First-principles data

Al(CH$_3$)$_2$Cl(ads) → Al(CH$_3$)$_2$(ads) + Cl(ads) on θ-CuAl$_2$(001) (Al termination, N precoverage 10.9 nm⁻²), cell cross-section 1.46 nm^2 by optB88-vdW//rev-vdW-DF2 (remark: the same calculation in rev-vdW-DF2 missed its lab check on clean surfaces' barriers; the surface itself rearranges; may include a further rebuilding of the surface; any barrier to entering the layer is left out) => transition-state level on the energy profile, with the gas-phase reactant as zero -1.45 eV
Si$_3$H$_8$* dissociation into SiH$_3$SiHSiH$_3$* and H* on the Si-terminated (112) surface of tetragonal MoSi$_2$ with 12.1 preadsorbed O atoms per nm², cell cross-section 1.24 nm^2 by rev-vdW-DF2 (remark: this method missed its lab check on clean surfaces' barriers; the layer has a lower arrangement that the search missed; the surface itself rearranges; may include a further rebuilding of the surface) => transition-state level on the energy profile, with the gas-phase reactant as zero 0.46 eV
O$_2$_ad → 2 O_ad on Ru(10-15) with a preadsorbed O layer of 8.9 atoms nm⁻², cell cross-section 1.35 nm^2 by optB88-vdW//rev-vdW-DF2 (remark: the same calculation in rev-vdW-DF2 missed its lab check on clean surfaces' barriers; the layer rearranges into a higher form than its reference, and a lower one may exist; the search may have missed a lower arrangement of the layer; any barrier to entering the layer is left out) => transition-state level on the energy profile, with the gas-phase reactant as zero -1.36 eV
the reaction Ir(EtCp)(cod)* → Ir(cyclo[C(CHCH3)CHCHCHCH])(cod)* + H* on Ir(111) precovered with 3.7 NH per nm², 1.61 nm² cell, cod: 1,5-cyclooctadiene by RPBE//rev-vdW-DF2 (remark: the search may have missed a lower arrangement of the layer; any barrier to entering the layer is left out) => transition-state level on the energy profile, with the gas-phase reactant as zero 1.86 eV
surface reaction SiH$_4$_ads → SiH$_3$_ads + H_ads on Mo(110) with 8.0 × 10¹⁴ cm⁻² of preadsorbed O, cell cross-section 1.12 nm^2 by r2SCAN+rVV10//rev-vdW-DF2 (remark: the same calculation in rev-vdW-DF2 missed its lab check on clean surfaces' barriers; the layer rearranges into a higher form than its reference, and a lower one may exist; the top lies below the separated reactants or products) => transition-state level on the energy profile, with the gas-phase reactant as zero -2.27 eV
decomposition of surface-bound Rh(CH$_2$CHCH$_2$)$_3$ to surface-bound Rh(CH$_2$CHCH$_2$)$_2$(CH$_2$CHCH) and H on Rh(111) already carrying 5.1 H adatoms per nm², cell cross-section 1.57 nm^2 by optB88-vdW//rev-vdW-DF2 (remark: the same calculation in rev-vdW-DF2 missed its lab check on clean surfaces' barriers; any barrier to entering the layer is left out) => transition-state level on the energy profile, with the gas-phase reactant as zero -0.61 eV
elementary step *SiI$_3$N(C(CH$_3$)(NCH$_3$))(CH$_3$) → *SiI$_2$N(C(CH$_3$)(NCH$_3$))(CH$_3$) + *I over IrSi(011) (Si-terminated, cell with b < a < c) by r2SCAN+rVV10//rev-vdW-DF2 (remark: the same calculation in rev-vdW-DF2 missed its lab check) => transition-state level on the energy profile, with the gas-phase reactant as zero -1.70 eV
the reaction SiBr4* → SiBr3* + Br* on Si-terminated C54-TiSi2(111) by RPBE//rev-vdW-DF2 => transition-state level on the energy profile, with the gas-phase reactant as zero 0.88 eV
the reaction SiI2* → SiI* + I* on Si-terminated TiSi(210) (axes b < c < a) by RPBE//rev-vdW-DF2 (remark: the top lies below the separated reactants or products) => transition-state level on the energy profile, with the gas-phase reactant as zero -1.68 eV